Simulation summary

According to DFT-LDA, a sheet of ScTaS6 (Pm) (1 layer) (remark: doubtful) has a work function of 4.61 eV.

At the GGA-PBEsol level, the (010) surface of InSn (C2/m) (6.8 Å film) shows a work function of 4.04 eV.

At the GGA-PBEsol level, a 2D form of 1T-PtSSe (number of layers: 5) (remark: doubtful) shows a work function of 5.49 eV.

At the DFT-LDA level, a (001)-oriented film of TiGe2 (thickness of about 11 Å, with substitution of the outermost Ti by Mo) shows a work function of 4.62 eV.

According to DFT-LDA, the (10-10) delafossite CuInO2 surface (R-3m, #166) (t_film = 5.7 Å) has a work function of 5.81 eV.

At the optB88-vdW level, the (001) Ni2Cu3 surface (Immm, #71) (t_film = 12.4 Å) (remark: doubtful: the run may have ended in a false, metastable or unconverged electronic or spin state) shows a work function of 5.05 eV.

At the r2SCAN+SOC level, a 2D form of WMoTe4 (Pmn21, #31) (number of layers: 2) shows a work function of 4.50 eV.

According to PW91, the (110) TeSe surface (P4/mmm, #123) (t_film = 8.6 Å) has a work function of 4.46 eV.

According to GGA-PBE, the (001) YP surface (Fm-3m, #225) (t_film = 16.8 Å) has a work function of 4.13 eV.

At the GGA-PBE level, the (11-20) CoCu surface (P-6m2, #187) (t_film = 7.4 Å) shows a work function of 3.85 eV.

According to GGA-PBEsol, the (101) CoNiSi4 surface (P4/mmm, #123) (t_film = 9.2 Å) has a work function of 5.07 eV.

According to r2SCAN meta-GGA, the (110) surface of Heusler TiFe2Sn (Fm-3m) (4.2 Å film) (remark: doubtful) has a work function of 4.25 eV.

According to PBE+D3, a 2D form of AgSiF6 (P-1, #2) (1-layer) has a work function of 8.48 eV.

According to PBE+rVV10L, the (11-20) LiBaBi surface (P-6m2, #187) (t_film = 12.1 Å) has a work function of 3.04 eV.

According to r2SCAN meta-GGA, the (100) WGeSi surface (Cmmm, #65) (t_film = 7.0 Å) has a work function of 4.40 eV.

According to DFT-LDA, the (111) alpha-W surface (t_film = 6.4 Å) has a work function of 4.37 eV. In experiments on it, the work function is 4.6 eV ((111) face, clean substrate before CO adsorption).

At the GGA-PBE level, zirconium at the iron position in a sheet of FeCl3 (1 out of 8) shows a work function of 6.46 eV.

At the GGA-PBEsol level, the (100) surface of IrCoNiSi6 (Imm2) (3.8 Å film) shows a work function of 4.81 eV.

At the DFT-LDA level, the (110) MnAu4 surface (I4/m, #87) (t_film = 9.1 Å) shows a work function of 4.97 eV.

At the GGA-PBE level, the (010) TiVWN3 surface (Amm2, #38) (t_film = 4.3 Å) shows a work function of 4.08 eV.

At the GGA-PBEsol level, the (0001) Tl surface (P63/mmc, #194) (t_film = 5.6 Å) shows a work function of 3.81 eV. In the lab, Tl (P63/mmc) shows a work function of 3.84 eV (contact potential difference).

At the r2SCAN+D3(BJ) level, the (100) Hf2Pd surface (I4/mmm, #139) (t_film = 4.9 Å) shows a work function of 3.74 eV.

According to DFT-LDA, a 2D form of MoSeTe (P63mc, #186) (number of layers: 4) (remark: doubtful) has a work function of 5.64 eV.

At the PBE+SOC level, a (100)-oriented film of WMoSi4 (t_film ≈ 8 Å, surface ∥ parent {001}_tet) shows a work function of 4.46 eV.

At the GGA-PBEsol level, the (010) TaNbSb2 surface (Imm2, #44) (t_film = 11.1 Å) shows a work function of 4.55 eV.

At the r2SCAN meta-GGA level, the (11-20) MnSb surface (P63/mmc, #194) (t_film = 8.0 Å) shows a work function of 4.53 eV.

At the GGA-PBEsol level, the (0001) BaPb3 surface (R-3m, #166) (t_film = 5.7 Å) shows a work function of 2.73 eV.

According to GGA-PBEsol, the (010) IrPd2 surface (Cmmm, #65) (t_film = 11.6 Å) has a work function of 5.45 eV.

At the r2SCAN meta-GGA level, the (001) PdNiSi2 surface (P21/m, #11) (t_film = 17.8 Å) shows a work function of 4.69 eV.

According to r2SCAN meta-GGA, the (001) HfTa2C3 surface (I4/mmm, #139) (t_film = 13.5 Å) has a work function of 3.56 eV.

At the GGA-PBE level, the (11-20) surface of CoAg (R-3m) (5.3 Å film) shows a work function of 3.98 eV.

At the DFT-LDA level, a (10-10)-oriented film of NiTe (thickness of about 10 Å, with substitution of the outermost Te by Se) shows a work function of 5.30 eV.